DFT results

compound; space group; case; theory; remark; result
Cu on an interfacial Si site (coincidence interface, Si-terminated CoSi2(111) / Ti(0001)); -; 0.86 nm² of interface per solute atom, supercell with 7:12 surface cells, rotation angle 10.9°, in-plane strains in Ti of -2.2% and -2.2%; PBEsol; "the same calculation in r2SCAN missed its lab check; an idealized interface, with no sites tried inside the Ti; the partner has distorted; the interface was relaxed in a higher electronic state; the conductor would break within itself first"; Rice-Wang change in the work of separation per solute atom (negative if embrittling) (solute on the CoSi2 fracture surface) 0.08 eV
an N vacancy near the interface of Al2O3 on GaN(0001); -; 0.9 Å into the GaN from interface 2, the N face, (000-1), of GaN against Al2O3; HSE06; "one site in one model; one charge is only metastable; includes a wider rearrangement of the stack; this method missed its lab check"; transition level above valence band of GaN (+1/0) 3.84 eV
cubic Co; Fm-3m; substitutional niobium (Nb_{Co}); RPBE; this method missed its lab check; isotropic principal value of the elastic dipole (positive if it expands the crystal) 7.2 eV
oxygen vacancy in 10:1:1 amorphous In-Ga-Zn oxide (In:Ga:Zn cation ratio); -; 177-atom supercell, sample 1, E_F at the CBM, referenced to ½O2; HSE06 (relaxed in HSE06); "a learned potential made the glass; not checked against measurements"; formation energy at the most stable site (charge +2) 1.12 eV
AlH3Cl* + NiCl* -> AlH2Cl* + NiHCl* on Al-terminated NiAl (100); -; -; r2SCAN+rVV10//rev-vdW-DF2; the same calculation in rev-vdW-DF2 missed its lab check; activation barrier from the separately adsorbed reactants 0.50 eV
a-InGaO (In:Ga = 1:2); -; "In atom (bonded to 5 O; 2.44 Å from the defect) at interstitial H (charge +1; as a hydroxyl; nearest metals Ga at 2.3 Å, In at 2.4 Å, In at 2.6 Å, Ga at 2.7 Å and In at 2.9 Å)"; r2SCAN; "not checked against measurements; a learned potential made the glass; without the cell's charged background, about 0.2 eV higher per unit of positive charge; with the core hole its sign may differ"; "initial-state In 1s binding-energy shift (relative to its element's mean in the defect-free film) -0.06 eV; initial-state In 1s binding-energy shift (relative to the same atom without the defect) 0.06 eV"
clean (0001) surface of hexagonal La2O3; -; F atom (bonded to 2 La of the surface) of reacted ClF3 (split into ClF (on La) and 2 × F (on La)), θ = 0.83 nm⁻²; r2SCAN on r2SCAN+rVV10 geometries; other products may be lower; Bader charge of F (ground state) -0.72 e
the gas-phase ligand exchange MoO2(acac)2 + SiH3N(CH3)2 → MoO2(N(CH3)2)(acac) + SiH3OC(CH3)(CHC(CH3)(O)); -; acac: acetylacetonate; ωB97X-D3(BJ); -; "transition-state entropy at 298 K and 1 bar (relative to the separated reactants, singlet path, step 2 of 2) -210.4 J/(mol K); zero-point contribution to the transition-state enthalpy (relative to the separated reactants, singlet path, step 2 of 2) 8.9 kJ/mol"
wurtzite ZnO; P63mc; Li on Zn's site next to Li on Zn's site, charge -1, spin 1/2, about C1 symmetry, nucleus: O with 3 Zn at 1.93 to 1.94 Å and 1 Li at 1.95 Å, 3.0 Å from the atom with the most spin; DD-PBE0 on HSE06 geometries; -; "isotropic ¹⁷O hyperfine coupling a -6.55 MHz; axial ¹⁷O hyperfine coupling b (A∥ = a + 2b) -6.46 MHz; quadrupole coupling eQVzz/h of ¹⁷O 2.55 MHz; net spin on the atom (in its Voronoi cell) 0.036 electrons"
CHC adsorbed on Rh(100); -; -; rev-vdW-DF2; this method missed its lab check; formation energy (against CH4(g) and H2(g)) 1.78 eV
a-Al2O3 with a surface fluorine concentration of 7.2 at./nm²; -; etch step HF(g) → F (on 1 Al) + H (on 1 O), with the surface's O-Al and O-Al parted (HF splitting its H-F bond, starting over Al and O), 1.11 nm² slab model; rev-vdW-DF2//r2SCAN+rVV10; "not checked against measurements; one patch of a glass that a learned potential made; the surface is metastable, as it has a lower form"; "activation barrier (from the adsorbed state) 0.42 eV; transition-state energy (relative to the separated reactants) -0.50 eV; reverse barrier 0.85 eV"
non-crystalline In–Ga–Zn oxide with [In]:[Ga]:[Zn] = 3:1:2; -; "In atom (bonded to 5 O; to 6 O without the defect; 2.42 Å from the defect) at an O vacancy (charge +2; the missing O was bonded to 2 In and 1 Zn; nearest metals Zn at 2.2 Å, In at 2.3 Å, In at 2.4 Å, Zn at 2.7 Å and In at 3.0 Å)"; LAK on r2SCAN geometries; "such values missed their lab check, which had only other elements; a learned potential made the glass; includes a lasting rearrangement of the glass"; quadrupole coupling C_Q of ¹¹⁵In 239 MHz
diffusion of Pt along the (10-11)[1-210] symmetric tilt GB in hcp Ru; -; -; PBEsol; the same calculation in r2SCAN missed its lab check; "activation energy including any defect formation (along [1-210]) 3.99 eV; activation energy including any defect formation (along [10-1-2]) 4.62 eV; activation energy in the easiest direction minus the bulk's -1.35 eV; activation energy in the easiest direction minus the bulk's, plus the segregation energy -1.41 eV"
La-doped polar orthorhombic ZrO2 (Pca2₁) with La on 6.25% of cation sites and charge-compensating vacancies on 1.56% of O sites; -; (001) thin film, in-plane biaxial strain -1%, one Zr30La2O63 quasirandom supercell, homogeneous ferroelectric switching along the polar/spacer layer-exchange path; r2SCAN+rVV10; -; "volume per cation site (at the transition state) 34.13 Å³; calculated band gap (at the transition state) 4.0 eV"
bare GaAs(110); -; "etch step (*As)2(*AsCl)GaCl → the surface without it + GaCl(g) (GaCl leaving; once the site has reacted with 1 Cl2), 1.35 nm² cell"; RPBE//r2SCAN+rVV10; "not checked against measurements; a spin crossing wasn't calculated; it's only for a move to another site; the saddle may be that of another motion"; overall barrier (largest rise from any state to a later one, desorption included) 2.00 eV
ferroelectric orthorhombic (Pca2_1) Hf0.5Zr0.5O2(111) sandwiched between short-circuited Pt(111) electrodes; -; 6 cation planes thick, ordered alloy, fcc Pt strained to fit the film, abrupt single-domain model, polarization counted from cubic fluorite, with 1/2 O added for each outermost cation at its top interface, polarized away from the top interface; r2SCAN+rVV10; "not checked against measurements; an electrode reconstructed; an electrode reconstructed in the reference capacitor"; shift of the top interface's electron barrier from the stoichiometric interface's 0.80 eV
clean Ge(100)-p(2×2) with buckled dimers; -; Zr atom (bonded to 4 Cl, and to Ge of the surface) of intact adsorbed ZrCl4, θ = 0.78 nm⁻²; r2SCAN on r2SCAN+rVV10 geometries; -; Bader charge of Zr (ground state) 2.19 e
alpha-cristobalite SiO2 (101) surface carrying 4.9 × 10¹⁴ single silanols/cm²; -; "band of the bend of OH bonded to Si (mixed with the Si-O stretch of OH bonded to Si; one mode per cell) at the reacting site after the step O-MoCl3(OH)* + H2O → O-MoCl2(OH)2* + HCl (earlier: MoCl5 binds at O-H and loses Cl as HCl, then H2O replaces the grafted group's Cl with OH, releasing HCl), A_cell = 1.6 nm²"; rev-vdW-DF2; "not checked against measurements; the product may have lower forms"; infrared intensity (per cell, field normal to the surface) 0.1 km/mol
gas-phase reaction ZnCl2(NCMe) → ZnCl2 + MeCN; -; NCMe: acetonitrile; a collision-limit estimate on PBE0-D3(BJ); not checked against measurements; "log10 of an upper bound on the high-pressure rate constant in s⁻¹ (200 °C) 9.1; log10 of an upper bound on the high-pressure rate constant in s⁻¹ (300 °C) 10.2; log10 of an upper bound on the high-pressure rate constant in s⁻¹ (400 °C) 11.0"
nonpolar orthorhombic Pbcn polymorph of HfO2 in which Y occupies 12.5% and Ti occupies 6.25% of the metal sites while vacancies on 3.12% of the O sites maintain electroneutrality; -; fully relaxed Hf26Y4Ti2O62 supercell, one special quasi-random structure; HSE06 on r2SCAN+rVV10 geometries; not checked against measurements; calculated band gap (counting any defect levels) 5.0 eV
oxygen vacancy (V_O) in the vicinity of the GeO2/Ge(110) interface; -; 0.3 Å into the amorphous GeO2 from interface 1, site bonded to 2 Ge, E_F at the VBM of Ge, vs. O2 molecules; HISS; "one site in one model; the carrier is trapped on other atoms nearby; not checked against measurements"; formation energy (charge -1) 5.66 eV
c-BN; -; magnesium-carbon pair (Mg_{B}–C_{B}), charge -2, atom: C with 3 N at 1.41 to 1.53 Å and 1 B at 1.59 Å, part of the defect; PBEsol ΔSCF on r2SCAN geometries; such values missed their lab check; core-level C 1s binding-energy shift (relative to C on N's site at charge -1) 4.39 eV
Hf; P63/mmc; Ir migration by the vacancy mechanism, on Hf's site, paired with a vacancy of Hf; optB86b-vdW on r2SCAN geometries; the same calculation in r2SCAN missed its lab check on differences between solutes; "activation energy of diffusion with equilibrium vacancies 3.08 eV; activation energy of diffusion at a fixed vacancy concentration 0.76 eV"
β-Si3N4(0001) with 6.0 NH2 and 6.0 NH per nm²; -; "reaction N-Zr(C5H5)(NH2)2* + NH3 → N-Zr(NH2)3* + CpH (co-reactant's ligand exchange; following N-H* + ZrCp(NMe2)3 → N-Zr(C5H5)(NMe2)2* + HNMe2 and then N-Zr(C5H5)(NMe2)2* + NH3 → N-Zr(C5H5)(NH2)(NMe2)* + HNMe2 and then N-Zr(C5H5)(NH2)(NMe2)* + NH3 → N-Zr(C5H5)(NH2)2* + HNMe2; the grafted Zr is bonded to one NH of the surface), 1.50 nm² cell"; transition-state theory on r2SCAN+rVV10; "this method missed its lab check on barriers; a higher saddle may lie on the way"; "log10 of the rate of crossing the barrier in s⁻¹ (from the gas at 1 Torr, per free site, 100 °C) -14.0; log10 of the rate of crossing the barrier in s⁻¹ (from the gas at 1 Torr, per free site, 200 °C) -10.4; log10 of the rate of crossing the barrier in s⁻¹ (from the gas at 1 Torr, per free site, 300 °C) -8.1; log10 of the rate of crossing the barrier in s⁻¹ (from the gas at 1 Torr, per free site, 400 °C) -6.4; log10 of the rate constant of crossing the barrier in s⁻¹ (from the adsorbed state, 100 °C) -11.4; log10 of the rate constant of crossing the barrier in s⁻¹ (from the adsorbed state, 200 °C) -6.0"
reaction SiF* → F* + Si* on Si-terminated ZrSi2(021) (axes c < a < b); -; -; RPBE//rev-vdW-DF2; -; activation barrier from the adsorbed reactant 1.26 eV
clean ZrN(100) surface; -; ordered monolayer of the carboxylic acid C19H38O2 (R-COOH → RCOO* + ½ H2, R = octadecyl); BEEF-vdW on rev-vdW-DF2 geometries; "not checked against measurements; a small difference, which magnifies errors"; "reaction energy per added molecule (on going from 3.18 to 3.82 per nm², negative if favourable) -5.5 eV; reaction energy per added molecule (on going from 3.82 to 4.77 per nm², negative if favourable) -3.5 eV"
V_Ge near the interface of SiO2 on a strain-relaxed Si0.25Ge0.75(001) substrate; -; 6.1 Å deep on the Si0.25Ge0.75 side of interface 2, site with 3 Ge and 1 Si bonds, E_F = E_VBM(Si0.25Ge0.75), μ from Ge; HISS; "one site in one model; not checked against measurements"; "formation energy (charge 0) 4.19 eV; formation energy (charge -1) 4.51 eV; formation energy (charge -3) 6.48 eV; formation energy (charge -4) 7.88 eV"
monoclinic GaInO4Zn; P2/m; magnesium-lithium pair (Mg_{Zn}–Li_{Zn}), Ga and Zn ordered in rows, charge +1, spin 1, about Cs symmetry, nucleus: In with 6 O at 2.15 to 2.26 Å, 3.1 Å from the atom with the most spin, mean of 2 alike; PBEsol on HSE06 geometries; the isotropic part lacks core polarization; "isotropic ¹¹⁵In hyperfine coupling a -21.9 MHz; axial ¹¹⁵In hyperfine coupling b (A∥ = a + 2b) -0.43 MHz"
Si0.5Ge0.5(100) with OH at each dimer's Si site and H at its Ge site, arranged on alternate sides of the dimer row; -; band of the O-H stretch of weakly hydrogen-bonded OH bonded to Si (2 modes per cell) at the reacting site after the step O-H* + SiMe3(NMe2) → O-SiMe3* + HNMe2, A_cell = 1.2 nm²; PBEsol; "not checked against measurements; one random arrangement of the alloy; the product may have lower forms; rough, from few k-points"; infrared intensity (per cell, summed over both in-plane directions) 1400 km/mol
second reaction intermediate of Zr-O bond breaking in the wet etching of ZrO2 by aqueous HF2⁻ (cluster model Zr(OH)3-OZr(OH)3); -; "2 further explicit waters, etchant at 1 mol/L, a path on which the metal first binds the new group; at this point: with the bond whole and a new group other than water on the metal"; B3LYP-D4/C-PCM; -; Zr-O distance (bond to the leaving group) 1.956 Å
gas-phase ligand exchange between TaHBr4 and SiH4 to form TaH2Br3 and SiH3Br; -; -; ωB97M-V//ωB97X-D3(BJ); not checked against measurements; "reaction enthalpy at 298 K 53.8 kJ/mol; Gibbs energy of reaction at 100 °C and 1 bar 45.8 kJ/mol; Gibbs energy of reaction at 200 °C and 1 bar 43.3 kJ/mol; Gibbs energy of reaction at 300 °C and 1 bar 40.7 kJ/mol; Gibbs energy of reaction at 400 °C and 1 bar 38.0 kJ/mol"
non-crystalline In–Ga–Zn oxide with [In]:[Ga]:[Zn] = 1:4:1; -; "Ga atom (bonded to 4 O; 3.31 Å from the defect) at an O vacancy holding two H (charge +2; as one H on metal and a hydroxyl; the missing O was bonded to 2 Ga and 1 Zn; nearest metals Ga at 1.9 Å, Ga at 2.2 Å, Zn at 2.6 Å, Ga at 3.0 Å and Ga at 3.6 Å)"; HSE06 on r2SCAN geometries; "such values missed their lab check; a learned potential made the glass; the sign means little, as η is near 1"; quadrupole coupling C_Q of ⁷¹Ga -19.5 MHz